r²SCAN+rVV10 run on (112)-oriented SrGa2B2O7 surface (space group Cmcm) finished: surface energy = 1.19 J/m²
r²SCAN run on (112)-oriented Rh2Si surface (space group I4/mcm) finished: surface energy = 1.92 J/m²
r²SCAN run on (103)-oriented ZrGeTe3 surface (space group Pnma) finished: surface energy = 0.07 J/m²
GGA-PBEsol run on δ′-NbN (space group P63/mmc), (10-10) surface finished: surface energy = 2.60 J/m²
r²SCAN run on (211)-oriented Th2Cu2Sn surface (space group P4/mbm) finished: surface energy = 1.23 J/m²
r²SCAN run on (001)-oriented SrPd2Si2 surface (space group I4/mmm) finished: surface energy = 1.14 J/m²
r²SCAN+rVV10 run on (0001)-oriented Ti2AsTe2 surface (space group R-3m) finished: surface energy = 0.19 J/m²
r²SCAN run on (101)-oriented Au2Ge surface (space group Pbcn) (remark: perhaps lowered by a distortion) finished: surface energy = 0.49 J/m²